Computed values

(111)-oriented CoSi2 with a bare surface ending in the atomic planes Si, Co, Si, surface Co atom (bonded to 7 Si, and to Si of the adsorbate; 0.4 Å below the adsorbate-free surface's top heavy atom) beside reacted SiMe2Cl2 (split into C2H6ClSi (on Co) and Cl (on Co and Si)), coverage 0.91 per nm²
functional: r2SCAN+rVV10
remark: other products may be lower
min. Co-Si bond distance: 2.20 Å
largest bond length d(Co–Si): 2.48 Å
Co–Si bond length to the adsorbate: 2.39 Å